{"formula": "KYHf2O6", "sg": "I-42m", "xc": "AM05", "me* [m0]": 1.28}
{"formula": "cubic lanthanum aluminate", "sg": "Pm-3m", "case": "biaxially strained by +0.8% in the (001) plane", "xc": "DFT-PBEsol", "remark": "doubtful", "hole conductivity effective mass (directional harmonic mean) [m0]": 0.892}
{"formula": "Ti3GeO8", "sg": "P2/m", "xc": "DFT (LDA)", "calculated band gap [eV]": 1.38}
{"formula": "LaBiAl2O6", "sg": "R3", "xc": "DFT (LDA)", "remark": "doubtful", "hole conductivity effective mass (directional harmonic mean) [m0]": 2.403}
{"formula": "aluminum phosphide (AlP)", "sg": "P-6m2", "xc": "MACE-MPA-0 (machine-learned potential)", "bulk modulus K [GPa]": 100, "experimental value": "AlP (F-43m): bulk modulus 95 GPa"}
{"formula": "iron monoaluminide (FeAl)", "sg": "Pm-3m", "case": "uniaxial strain ∥ [001]: +2%", "xc": "RPBE", "total magnetic moment per atom [μB per atom]": 0.37}
{"formula": "Pd2FeCo", "sg": "Pmm2", "xc": "RPBE", "D(E) averaged from about 0.2 eV below to about 0.2 eV above EF [states/eV per atom]": 0.901, "Fermi velocity averaged over the Fermi surface [10⁵ m/s]": 3.036, "degree of spin polarisation around EF [%]": -68.03, "maximum site-projected spin moment [μB]": 2.977}
{"formula": "Zn6S5Te", "sg": "P3m1", "xc": "DFT-PBEsol", "cell volume per atom [Å3/atom]": 20.6}
{"formula": "ordered In0.4Al0.6As0.8Sb0.2", "sg": "R3m", "xc": "DFT-PBEsol", "me* [m0]": 0.05}
{"formula": "CdZnSSe", "sg": "Pmm2", "xc": "DFT (LDA)", "me* [m0]": 0.08}
{"formula": "Ca2MnCoO6", "sg": "P4/mmm", "xc": "DFT-PBEsol", "a-axis length [angstrom]": 5.276, "length of lattice vector c [angstrom]": 3.657, "ρ [g/cm3]": 4.731, "mean NN distance [angstrom]": 1.998}
{"formula": "gallium telluride (GaTe)", "case": "two-dimensional structure", "xc": "DFT-PBEsol", "remark": "doubtful", "hole conductivity effective mass (directional harmonic mean) [m0]": 2.124}
{"formula": "delafossite CuInO2", "sg": "R-3m", "case": "+0.75% biaxial strain in the (0001) plane", "xc": "DFT (LDA)", "calculated band gap [eV]": 0.22}
{"formula": "LaYO3", "sg": "P3m1", "case": "at 10 GPa", "xc": "DFT-PBEsol", "lowest zone-centre optic mode frequency (negative when imaginary) [cm^-1]": 134.0, "relative permittivity εr (electronic contribution, averaged over directions)": 4.812}
{"formula": "LaScAl2O6", "sg": "P4/mmm", "xc": "SevenNet-l3i5 (machine-learned potential)", "bulk modulus K [GPa]": 199}
{"formula": "Zr2V3W4Mo", "sg": "Cmm2", "case": "+3% uniaxial strain along [010]", "xc": "DFT-r2SCAN", "cell volume per atom [Å3/atom]": 16.3}